B2GP-PLYP-D3(BJ)//ωB97X-D3(BJ) predicts that the gas-phase dissociation Sn(iPr)(NMe2)3 → Sn(NMe2)3 + iPr (remark: not checked against measurements) has a BDE at 0 K of 2.33 eV.
optB88-vdW//r2SCAN+rVV10 gives the reaction [C2H3O2]* + Ru(tmm)(CO)3 → [C2H3O2]Ru(tmm)(CO)2* + CO (Ru(tmm)(CO)3 = tricarbonyl(trimethylenemethane)ruthenium) at a full inhibitor layer of acetic acid (bound by AcOH + OH* → C2H3O2* + H2O; 3.8 per nm²), less one molecule per cell, on disordered RuO₂ layer on Ru(0001), with 3.8 OH per nm² (a model of ruthenium's native oxide) (1.57 nm² supercell) (remark: not checked against measurements; an unconfirmed saddle; its electronic state is in doubt; one patch of a glass that a learned potential made; the reference layer relaxed to a lower form) a saddle-point energy relative to the isolated reactants of 1.24 eV and an activation barrier relative to the adsorbed state of 2.18 eV.
r²SCAN gives orthorhombic Pd₃Si (#62) (r2SCAN-optimized geometry with lattice parameters c < a < b) a Fermi velocity averaged over the Fermi surface of 4.83 ×10⁵ m/s.
r2SCAN+rVV10 gives zinc and titanium co-doped zinc blende AlN, 4.17 at.% Zn and 4.17 at.% Ti on the cation sublattice (fully relaxed, single Al₄₄Zn₂Ti₂N₄₈ SQS) a CN_eff(Al) of 4.0, a mean Al bond length of 1.891 angstrom, a CN_eff(Ti) of 4.0, a mean Ti bond length of 1.915 angstrom, a CN_eff(Zn) of 3.9 and a mean Zn bond length of 2.014 angstrom.
transition-state theory on HSE06-D3(BJ)//r2SCAN+rVV10 predicts that the reaction GeCl4 → GeCl3* + Cl* on bare Si0.5Ge0.5(100), with buckled dimers (p(2×2)) (1.22 nm² cell, gas at 10 Pa) (remark: r2SCAN+rVV10 missed its lab check on sticking probabilities; a lower path may exist; one random arrangement of the alloy) has an Arrhenius activation energy of the reaction from the adsorbed state at 250 °C of 0.23 eV, a log10 of the rate constant from the adsorbed state in s⁻¹ at 250 °C of 10.1, a log10 of the back-reaction rate constant in s⁻¹ at 250 °C of -14.6 and a log10 of the reactive sticking probability at 250 °C of -0.4.
r2SCAN-D4//ωB97X-D3(BJ) gives the gas-phase dissociative ionization e⁻ + HfCl4(AsH3) → HfCl3(AsH3)⁺ + Cl + 2 e⁻ (remark: not checked against measurements) a thermochemical reaction threshold ΔE(0 K) of 11.25 eV.
HISS gives the molecular O₂ interstitial defect in amorphous InZnO (In/Zn = 1/3) (at a site beside a void where it rests at charge 0 as a triplet O2 molecule, with O bonded to Zn at 2.36 Å, and O bonded to Zn at 2.31 Å, Fermi level at the conduction band minimum, against O2 gas) (remark: a learned potential made the glass; not checked against measurements, and a related check on crystals missed; without dispersion; one site in one model; includes a lasting rearrangement of the glass) an E_f (q = 0) of 2.28 eV.
HSE06 ΔSCF on r2SCAN+rVV10 geometries gives a Cl atom (bonded to Si of the surface; one of 2 alike) of reacted WOCl4 (split into Cl2OW (on Si) and 2 × Cl (on Si)) on bare Si(100), with buckled dimers (p(2×2)) (coverage 0.85 per nm²) (remark: its lab check passed, but had no case like this; other products may be lower) a binding energy Eb of the chlorine 2p3/2 level with respect to the vacuum level of the surface without adsorbates (calibrated to one measured line) of 203.96 eV.
r2SCAN on r2SCAN+rVV10 geometries gives a surface Ru atom (bonded to H, 6 Al and 4 Ru, and to Si of the adsorbate; 0.1 Å above the adsorbate-free surface's top heavy atom; one of 2 alike) beside reacted SiH3(NiPr2) (split into C6H15NSi (on Al and Ru) and 2 × H (on Ru)) on bare RuAl(110) (coverage 1.00 per nm²) (remark: other products may be lower) a Q_Bader of Ru (ground state) of -1.72 e, a Bader charge on core-ionised Ru, counting the hole's positive charge of -1.61 e and a range of initial-state Ru 3d5/2 core-level shifts among like atoms (max − min) of 0.06 eV.
HSE06 gives an O atom (bonded to 4 Al at 1.75 to 2.05 Å; 4.6 Å into the amorphous Al2O3 from the interface) in a stack of non-crystalline Al₂O₃ on (001)-oriented In₂O₃ in the bixbyite structure (remark: one small model of the interface) an O IAO charge (ground state) of -0.86 e.
transition-state theory on rev-vdW-DF2//r2SCAN+rVV10 predicts that the reaction Hf(NMe2)4 → Hf(NMe2)3* + NMe2* (Hf(NMe2)4 = tetrakis(dimethylamido)hafnium) at a full inhibitor layer of pyridine (bound by pyridine → C5H4N* + ½ H2; 4.6 per nm²), less one molecule per cell, on bare molybdenum(110) (1.54 nm² surface unit cell, gas-phase pressure of 10 Pa) (remark: not checked against measurements; with estimated vibrations) has a log10 of the net rate per site in s⁻¹ at 150 °C, for this reaction in the absence of competing ones of -24.1, a log10 of the net rate per site in s⁻¹ at 250 °C, for this reaction in the absence of competing ones of -20.7 and a log10 of the net rate per site in s⁻¹ at 350 °C, for this reaction in the absence of competing ones of -18.5.
r²SCAN gives an unsupported 0.64-nm-thick nanosheet with (001) faces, made of orthorhombic TiSi₂ (titanium disilicide) (#70) (short axis a, long axis c, 3 layers of atoms, ordered H adsorption on the top surface only, areal density 5.1 at./nm², temperature 300 K, transport direction [11̄0]) (remark: not checked against measurements) a G_ball/W (ΔEF = -0.2 eV) of 3.57 G₀/nm, a G_ball/W (ΔEF = -0.1 eV) of 3.07 G₀/nm, a G_ball/W (ΔEF = +0.1 eV) of 3.23 G₀/nm and a G_ball/W (ΔEF = +0.2 eV) of 4.34 G₀/nm.
a collision-limit estimate on ωB97M(2)//PBE0-D3(BJ) gives the gas-phase reaction BiFCl2 → BiCl2 + F (remark: not checked against measurements) an upper-limit estimate of log10(k∞ / s⁻¹) at T = 200 °C of -27.6, an upper-limit estimate of log10(k∞ / s⁻¹) at T = 300 °C of -19.9 and an upper-limit estimate of log10(k∞ / s⁻¹) at T = 400 °C of -14.5.
optB88-vdW//r2SCAN+rVV10 predicts that dichlorobis(cyclopentadienyl)hafnium adsorbed on a full inhibitor layer of butanethiol (bound by BuSH + OH* → C4H9S* + H2O; 3.3 per nm²), less one molecule per cell, on amorphous HfO₂ surface with an OH density of 6.7 nm⁻² (1.19 nm² supercell) (remark: not checked against measurements; one patch of a glass that a learned potential made) has a molecular ΔE_ads (negative for binding) of -1.07 eV.
scalar-relativistic CCSD(T) predicts that a neutral Ge atom interacting with a neutral Ir atom in vacuum (lowest state found, referenced to the free atoms) (remark: not checked against measurements; lacks spin-orbit coupling, which matters here) has an interaction energy at a separation of 1.6 Å of 6.582 eV, an interaction energy at a separation of 1.8 Å of -1.133 eV and an interaction energy at a separation of 2 Å of -3.861 eV.
harmonic transition-state theory on r2SCAN+rVV10//rev-vdW-DF2 predicts that the elementary step IrO(CH₂CHCH₂)* + * → IrO* + CH₂CHCH₂* on Ir(111) (remark: the same calculation in rev-vdW-DF2 missed its lab check on barriers) has a log10(k1/s⁻¹), forward step, T = 200 °C of 8.5, a log10(k1/s⁻¹), forward step, T = 300 °C of 9.3, a log10(k1/s⁻¹), forward step, T = 400 °C of 9.8 and a base-10 logarithm of the per-site reverse rate constant in s⁻¹ at 300 °C and unit coverages of 2.6.